First-principles data

## MgZn2In2Se6 (P1), +1% biaxial strain in the (100) plane
hybrid DFT (HSE06) results
theoretical bandgap: 1.93 eV

## C4CaN4PbS4 (C2, monoclinic)
DSH results
theoretical bandgap: 4.75 eV

## Pb2SbI (R-3m)
M11 results
theoretical bandgap: 4.46 eV

## Ag2BPd6 (Fm-3m, cubic)
BEEF-vdW results
theoretical bandgap: 0.00 eV